Calculated properties

- OH-terminated α-cristobalite SiO2(101) with 4.9 single Si-OH groups per nm², band of the O-H stretch of OH bonded to Si (one mode per cell) at the reacting site before the step B-O-H* + Hf(NMe2)4 → B-O-Hf(NMe2)3* + HNMe2 (earlier: BCl3 binds at O-H and loses Cl as HCl, then H2O replaces the grafted group's Cl with OH, releasing HCl (twice)), in-plane cell area of 1.6 nm²: r2SCAN+rVV10 (remark: such values missed their lab check in r2SCAN+rVV10) harmonic vibrational frequency 3769 cm⁻¹, anharmonic frequency (Morse estimate) 3579 cm⁻¹, ω_harm (D in place of H) 2745 cm⁻¹
- gas-phase ligand exchange Cu(hfac)(cod) + BH3 → CuH(cod) + BH2OC(CF3)(CHC(CF3)(O)), cod: 1,5-cyclooctadiene, hfac: hexafluoroacetylacetonate: PBE0-D3(BJ)//ωB97X-D3(BJ) (remark: not checked against measurements) 298 K enthalpy of the transition structure for elementary step 2 of 2 on the singlet PES relative to infinitely separated reactants 77.3 kJ mol⁻¹